DFT results

Co5Ir in P-62m; optB88-vdW+SOC; average DOS within approximately ±0.2 eV of the Fermi level 1.310 states/eV per atom; maximum local spin moment 1.575 Bohr magnetons; largest single-atom μ_orb (magnitude) 0.092 Bohr magnetons